Simulation summary

Sc4Hf3ZrN8 (R-3m) | DFT (r2SCAN) | mean atoms-in-molecules (AIM) basin volume for Sc 8.9 Å3 | mean atoms-in-molecules (AIM) basin volume for Hf 10.8 Å3 | mean atoms-in-molecules (AIM) basin volume for Zr 11.1 Å3 | mean atoms-in-molecules (AIM) basin volume for N 13.1 Å3
Pd4AgSn (C2/m) | DFT (r2SCAN) | elastic stiffness constant C$_{44}$ 66.3 GPa | elastic stiffness constant C$_{55}$ 38.4 GPa | elastic stiffness constant C$_{66}$ 60.0 GPa | elastic stiffness constant C$_{15}$ 14.9 GPa | elastic stiffness constant C$_{25}$ 4.3 GPa | elastic stiffness constant C$_{35}$ -10.1 GPa
Au$_{2}$Ba$_{3}$Sb$_{2}$ (C2/m) | r²SCAN+rVV10 | CIELAB lightness L* 65 | a* value -1 | color parameter b* -4 | C* (CIELAB color) 4
PtCo$_{2}$Nb$_{2}$ (P4/mbm) | DFT (r2SCAN) | theoretical energy band gap 0.00 eV
RbPb2UBr8 (P2/m) | r²SCAN+U | rubidium 4p occupation number per atom 6.0 | occupied Rb 4p band centre relative to the VBM -11.00 eV | lead 6s occupation number per atom 2.0 | occupied Pb 6s band centre relative to the VBM -8.24 eV | lead 6p occupation number per atom 1.3 | uranium 6d occupation number per atom 1.7
Cu$_{7}$Ca$_{3}$Ge$_{4}$ (Imm2) | DFT (r2SCAN) | copper 3d occupation number per atom 9.8 | occupied Cu 3d band centre relative to E$_{F}$ -3.10 eV | germanium 4s occupation number per atom 1.6 | occupied Ge 4s band centre relative to E$_{F}$ -8.69 eV | germanium 4p occupation number per atom 3.6 | occupied Ge 4p band centre relative to E$_{F}$ -2.97 eV
Au$_{2}$YSb (I4/mmm) | DFT (r2SCAN) | mean atoms-in-molecules (AIM) basin volume for Y 14.7 Å3 | mean atoms-in-molecules (AIM) basin volume for Au 23.8 Å3 | mean atoms-in-molecules (AIM) basin volume for Sb 24.8 Å3
GaNb$_{2}$N (P6$_{3}$/mmc) | DFT (r2SCAN) | unscreened plasma frequency 3.04 eV | square root of the mean-square Fermi velocity 4.19 ×10⁵ m/s | λ × ρ$_{0}$ 23.3 ×10⁻¹⁶ Ω m² | min. plasma freq. 2.69 eV | ħω_p (max) 3.20 eV | ρ$_{0λ}$ along the best axis 21.0 ×10⁻¹⁶ Ω m²
GaPd$_{5}$P (P4/mmm) | DFT (r2SCAN) | unscreened Drude plasma frequency ħω_p 3.14 eV | lowest bare plasma energy over all polarisations 2.94 eV | ħω of the lowest plasmon 16.16 eV | plasmonic FOM (−Re ε/Im ε) at 633 nm 0.12 | α$_{s}$ (opaque sample) 38 % | T$_{vis}$ of a 10 nm film 16 %
Pb$_{4}$O$_{8}$SH$_{2}$ (P$\bar{1}$) | hybrid DFT (HSE06) | theoretical energy band gap 3.70 eV
Zn$_{3}$AgCa$_{2}$Ge$_{4}$ (P$\bar{4}$m2) | DFT (r2SCAN) | orbital-resolved DOS at E$_{F}$ for Ca 3d (eV⁻¹ per Ca atom) 0.21 | orbital-resolved DOS at E$_{F}$ for Ag 4d (eV⁻¹ per Ag atom) 0.090 | orbital-resolved DOS at E$_{F}$ for Zn 3d (eV⁻¹ per Zn atom) 0.014 | orbital-resolved DOS at E$_{F}$ for Ge 4s (eV⁻¹ per Ge atom) 0.045 | orbital-resolved DOS at E$_{F}$ for Ge 4p (eV⁻¹ per Ge atom) 0.39
Co$_{2}$TiSc$_{2}$ (Immm) | DFT (r2SCAN) | elastic stiffness constant C$_{11}$ 162 GPa | elastic stiffness constant C$_{12}$ 98.8 GPa | elastic stiffness constant C$_{13}$ 94.1 GPa | elastic stiffness constant C$_{22}$ 209 GPa | elastic stiffness constant C$_{23}$ 61.3 GPa | elastic stiffness constant C$_{33}$ 151 GPa
Ga$_{2}$Rh$_{5}$As (Pbam) | DFT (r2SCAN) | mean Bader charge on rhodium atoms -0.32 e | mean Bader charge on gallium atoms 0.68 e | mean Bader charge on arsenic atoms 0.22 e
C$_{11}$H$_{11}$N$_{3}$O$_{2}$ (P$\bar{1}$) | r²SCAN+rVV10 shifted to the HSE06 gap | theoretical absorption onset relative to the band gap 0.13 eV | direct absorption onset at α = 10 μm⁻¹ 2.22 eV | absorption coefficient at 589 nm from direct transitions 2.7 per μm | ideal PCE at 0.5 μm absorber thickness (direct transitions only) 19.9 %
LaRhIn5 (P4/mmm) | DFT (r2SCAN) | real dielectric function ε$_{1}$(633 nm) -3.8 | absorptive part ε$_{2}$ of the complex permittivity for 633 nm light 25
AuCu$_{2}$Pt (P4/mmm) | DFT (r2SCAN) | Cu–Au nearest-neighbor distance 2.66 Å | Pt–Cu nearest-neighbor distance 2.66 Å
C16H28CuN2O10S4 (P-1) | r²SCAN+rVV10 | Cu local moment 0.41 Bohr magnetons
C$_{6}$H$_{7}$IO$_{3}$ (P2$_{1}$) | r²SCAN+rVV10 | distance to the convex hull 261 meV atom⁻¹ | atomisation energy per atom 4.61 eV atom⁻¹ | ρ 2.36 g/cm3 | heat of formation with spin-orbit effects included -0.335 eV atom⁻¹
GaPdRhMg (F$\bar{4}$3m) | DFT (r2SCAN) | Mg–Pd nearest-neighbor distance 2.65 Å | Rh–Ga nearest-neighbor distance 2.65 Å
InLaBa$_{3}$O$_{6}$ (R$\bar{3}$c) | DFT (r2SCAN) | indium 5s occupation number per atom 0.6 | occupied In 5s band centre relative to the VBM -4.27 eV | indium 5p occupation number per atom 0.7 | occupied In 5p band centre relative to the VBM -2.26 eV | oxygen 2p occupation number per atom 5.1 | occupied O 2p band centre relative to the VBM -1.13 eV
Ag$_{3}$Pd$_{4}$Mg$_{2}$ (C2/m) | DFT (r2SCAN) | Mg–Pd nearest-neighbor distance 2.75 Å | distance between nearest silver atoms 2.76 Å | Pd–Ag nearest-neighbor distance 2.80 Å
Al$_{2}$Th$_{3}$ (P4/mbm) | DFT (r2SCAN) | distance between nearest aluminum atoms 2.73 Å | Th–Al nearest-neighbor distance 3.12 Å
GaIn$_{2}$F$_{8}$ (C2/m) | DFT (r2SCAN) | elastic stiffness constant C$_{46}$ 8.1 GPa
MnCd$_{2}$KBr$_{8}$ (P$\bar{1}$) | r²SCAN+U+rVV10 | hole effective mass m$_{h}$* at 23° to the [1$\bar{1}$$\bar{1}$] axis 0.79 m0 | hole effective mass m$_{h}$* at 13° to the [1$\bar{1}$1] axis 4.4 m0 | hole effective mass m$_{h}$* at 6° to the [110] axis 7.1 m0